First-principles data

amorphous InGaZnO4, O atom (neighbours Zn at 1.85 Å (which has 3 O), Zn at 1.97 Å (5 O), In at 2.09 Å (5 O); 2.97 Å from the defect) at an O vacancy (charge +2; the missing O was bonded to 2 In, 1 Ga and 1 Zn; nearest metals Zn at 2.5 Å, In at 2.5 Å, Ga at 2.7 Å, In at 2.8 Å and Zn at 3.1 Å) by LAK with a full core hole on r²SCAN geometries (remark: such values missed their lab check; a learned potential made the glass) → shift of the onset of the O K-edge absorption (relative to the same atom without the defect) -0.21 eV, shift of the centroid of the O K-edge absorption (relative to the same atom without the defect) 0.03 eV